Crystal; Symmetry; System; Theory; Result
tetragonal Y5ScCu4 intermetallic; P4/mmm; (110) surface plane, 7.3 Å thick layer; HSE06; electronic density of states near the Fermi level (within about 0.2 eV) 0.857 states/eV per atom
monoclinic TiAl2Br8 (titanium aluminum bromide); C2/c; substitutional Hg on the Al site, substituted fraction x = 1/8; r2SCAN; "calculated widest band gap in the vicinity of the Fermi level 1.338 eV; calculated energy gap between occupied and unoccupied states 0.071 eV"
hexagonal MgLa3AlS7 (magnesium lanthanum aluminum sulfide); P6_3; substitutional P on the S site (site 3 of 3), substituted fraction x = 1/14; DD-r2SCANH; "calculated energy gap between occupied and unoccupied states 1.790 eV; total spin magnetic moment of the cell 1 Bohr magnetons; highest spin magnetic moment among all atomic sites 0.325 Bohr magnetons"
hexagonal Y3Sc2Sb3 (yttrium scandium antimonide); P6_3/mcm; substitutional La on the Y site, La doping level: 5.56%; r2SCAN; "a-axis lattice constant 8.798 Å; lattice parameter c 6.145 Å; average of the 15 shortest interatomic distances from the doping site 3.590 Å; relative variation of the volume per atom 0.750 %"